Simulation summary

| Formula | Space group | Case | Method | Remark | E_vac − E_CBM [eV] |
|---|---|---|---|---|---|
| (10-10) hexagonal O2SSc2 surface | P63/mmc, no. 194 | terminated by a half-occupied layer of S, with ScO beneath, from the bulk band edges | r2SCAN | - | 3.67 |
| (10-14) rhombohedral BaC2MnO6 surface | R-3, no. 148 | O-terminated, with O and O beneath, from the bulk band edges | HSE06 | - | 0.79 |
| (10-14) rhombohedral AlF3 surface | - | F-terminated, with AlF beneath, from the bulk band edges | HSE06 | - | 3.63 |
| (0001) rhombohedral CdO3Sn surface | - | Cd-terminated, with 3 O beneath, from the bulk band edges | HSE06 | - | 4.32 |
| Rb3MnH5 | I4/mcm | (110) surface, ending in half a plane of Rb2H2 over Rb, from the bulk band edges | r2SCAN | - | 0.99 |
| (012) monoclinic BrHK2O surface | P21/m, no. 11 | terminated by H (out of KHBr), with O, K, KBr (out of KHBr) and KHBr beneath, from the bulk band edges | r2SCAN | - | 1.02 |
| (001) tetragonal Ba3Cl2O5Tb2 surface | I4/mmm, no. 139 | Cl-terminated, with Ba beneath, from the bulk band edges | r2SCAN | 4f levels left out | 1.72 |
| (101) anti-Ruddlesden-Popper Ca4OP2 surface | - | Ca-terminated, with P beneath, from the bulk band edges | HSE06 | - | 1.16 |
| Sr3V2O8 | R-3m | (01-15) surface, ending in O over 2 O, from the bulk band edges | HSE06 | - | 2.51 |
| (10-10) hexagonal O9Sr4Ta2 surface | P63/m, no. 176 | terminated by 2 Sr (out of Sr2Ta2), with 2 O, O, O, 2 Ta (out of Sr2Ta2) and 2 O beneath, from the bulk band edges | r2SCAN | - | -0.60 |
| (100) tetragonal ordered Cd0.5Zn0.5GeAs2 surface | I-4, no. 82 | terminated by 2 As, with CdZnGe2 beneath, from the bulk band edges | r2SCAN | - | 4.58 |
| Ca2AlTaO6 | P21/c | (010) surface, ending in half a plane of O over half a plane of O, Ca, O, AlTa, O, Ca and 2 O, from the bulk band edges | r2SCAN | - | 3.00 |
| HgCdTe2 | P3m1 | (10-10) surface, ending in HgTe over CdTe, from the bulk band edges | HSE06 | - | 4.91 |
| Sr2ZnGe2OS6 | P-421m | (201) surface, ending in S over S, from the bulk band edges | HSE06 | - | 3.53 |
| (001) tetragonal O8SnZr3 surface | I-42m, no. 121 | terminated by 2 O, with ZrSn beneath, from the bulk band edges | HSE06 | - | 3.04 |
| (101) triclinic C11H18CdO10 surface | P-1, no. 2 | terminated by H (out of CdC11H5O5), with a half-occupied layer of H, O, 2 H, 2 H, a half-occupied layer of H, 2 O, CdC11H4O5 (out of CdC11H5O5) and 3 H beneath, from the bulk band edges | r2SCAN+rVV10 | - | 1.37 |
| (010) monoclinic Hf3N2O3 surface | Cm, no. 8 | Hf3N2O3-terminated, with Hf3N2O3 beneath, from the bulk band edges | HSE06 | - | 1.51 |
| (110) orthorhombic CoCl2·H2O surface | Pna21, no. 33 | Cl-terminated, with H beneath, from the bulk band edges | HSE06 | - | 3.93 |
| (01-1) triclinic BOS surface | P1, no. 1 | O-terminated, with O and 2 B beneath, from the bulk band edges | HSE06 | - | 4.26 |
| (110) orthorhombic AsIn3SSe2 surface | Pmn21, no. 31 | S-terminated, with InSe beneath, from the bulk band edges | r2SCAN+rVV10 | - | 5.17 |
| (001) tetragonal F4SnSr surface | P4/nmm, no. 129 | Sn-terminated, with 2 F beneath, from the bulk band edges | r2SCAN+rVV10 | - | 2.24 |
| (001) orthorhombic BaSnSr surface | Pnma, no. 62 | Ba-terminated, with Sn beneath, from the bulk band edges | HSE06 | - | 1.88 |
| MnO(SO4) | C2/c | (11-1) surface, ending in O over O and O, from the bulk band edges | HSE06 | - | 7.38 |
| (31-1) monoclinic KOTl surface | C2/m, no. 12 | KOTl-terminated, with KOTl beneath, from the bulk band edges | r2SCAN | - | 1.90 |
| HfZr3O8 | P-1 | (102) surface, ending in 4 O over 2 O, from the bulk band edges | HSE06 | - | 1.61 |
| (110) tetragonal Ag2HgI4 surface | I-4, no. 82 | terminated by a half-occupied layer of AgI2, with I beneath, from the bulk band edges | r2SCAN+rVV10 | - | 4.93 |
| BiCu2O4 | I41/a | (211) surface, ending in O over Cu, from the bulk band edges | HSE06 | - | 5.03 |
| (010) monoclinic Fe2O7Rb8 surface | P21/c, no. 14 | Rb-terminated, with Rb, O, FeO2, Rb, Rb, O, Rb, Rb, FeO2, O, Rb, Rb, Rb, Rb, O, FeO2, Rb and Rb beneath, from the bulk band edges | HSE06 | - | -0.44 |
| Sr2Hf3O8 | C2/m | (31-1) surface, ending in 2 O over Hf, from the bulk band edges | r2SCAN | - | 1.71 |
| (010) CaGeO3 wollastonite surface | P-1, no. 2 | Ge-terminated, with CaO beneath, from the bulk band edges | HSE06 | - | 1.51 |
| (001) orthorhombic CuLa2ScTe5 surface | Cmc21, no. 36 | terminated by a half-occupied layer of La, with Te beneath, from the bulk band edges | r2SCAN+rVV10 | - | 3.69 |
| (111) fluorite-type F2Hg surface | - | F-terminated, with Hg beneath, from the bulk band edges | r2SCAN | - | 6.86 |